First-principles data

Calculations on the gas-phase dissociative ionization e⁻ + Pt(CO)3(NMe3) → Pt(CO)3⁺ + NMe3 + 2 e⁻ with PBE0-D3(BJ)//ωB97X-D3(BJ) (remark: not checked against measurements) yield a thermochemical threshold at 0 K of 8.99 eV.
Calculations on the gas-phase dissociative ionization e⁻ + Co(vtms)(CO)(NO) → Co(vtms)(NO) + CO⁺ + 2 e⁻ (vtms: vinyltrimethylsilane) with r2SCAN-D4//ωB97X-D3(BJ) (remark: not checked against measurements) yield a thermochemical threshold at 0 K of 15.84 eV.
Calculations on the gas-phase ion-pair formation e⁻ + Y(NCO)3 → Y(NCO)2⁺ + NCO⁻ + e⁻ with B2GP-PLYP-D3(BJ)//ωB97X-D3(BJ) (remark: not checked against measurements) yield a thermochemical threshold at 0 K of 8.20 eV.
With PBE0-D3(BJ)//ωB97X-D3(BJ), we obtain for dissociative electron attachment to gas-phase Co(SiH3)(CO)4 yielding rearranged Co(SiH3)(CO)3⁻ and CO (remark: not checked against measurements; the double hybrid and the other functionals disagree) a thermochemical threshold at 0 K of -0.64 eV.
Calculations on dissociative electron capture by gaseous NbF5(OH2) to form atomic fluorine and NbF4(OH2)⁻ (a loose cluster of fragments) with CCSD(T)//ωB97X-D3(BJ) (remark: not checked against measurements) yield a thermochemical threshold at 0 K of 3.98 eV.
Calculations on the gas-phase ion-pair formation e⁻ + ScCp2Br → ScCpBr⁺ + Cp⁻ + e⁻ with B2GP-PLYP-D3(BJ)//ωB97X-D3(BJ) (remark: not checked against measurements) yield a thermochemical threshold at 0 K of 8.56 eV.
With ωB97M-V//ωB97X-D3(BJ), we obtain for the gas-phase dissociative ionization TiCl4(thf) + e⁻ → TiCl4 + C4H8O⁺ + 2 e⁻ (thf: tetrahydrofuran) (remark: not checked against measurements) a thermochemical threshold at 0 K of 9.84 eV.
With CCSD(T)//ωB97X-D3(BJ), we obtain for the gas-phase ion-pair formation e⁻ + MoCpMe2 → MoCpMe⁺ + CH3⁻ + e⁻ (remark: not checked against measurements; a ground state's spin is unsure) a thermochemical threshold at 0 K of 8.49 eV.
With r2SCAN-D4//ωB97X-D3(BJ), we obtain for the gas-phase dissociative ionization e⁻ + MnCp(CO)(CNMe) → MnCp(CO) + CNMe⁺ + 2 e⁻ (CNMe: methyl isocyanide) (remark: not checked against measurements; a ground state's spin is unsure) a thermochemical threshold at 0 K of 12.72 eV.
With ωB97M-V//ωB97X-D3(BJ), we obtain for the gas-phase dissociative electron attachment e⁻ + VCl3(NEt2) → VCl2(NEt2) + Cl⁻ (remark: not checked against measurements; a structure keeps a stray imaginary mode) a thermochemical threshold at 0 K of -0.45 eV.
With CCSD(T)//ωB97X-D3(BJ), we obtain for electron-impact ion-pair formation from gas-phase AsH2(NiPr2) yielding AsH2⁻ and rearranged NiPr2⁺ (remark: not checked against measurements) a thermochemical threshold at 0 K of 5.64 eV.
Calculations on the gas-phase dissociative ionization e⁻ + SeMePh → SeMe⁺ + Ph + 2 e⁻ with B2GP-PLYP-D3(BJ)//ωB97X-D3(BJ) (remark: not checked against measurements) yield a thermochemical threshold at 0 K of 11.99 eV.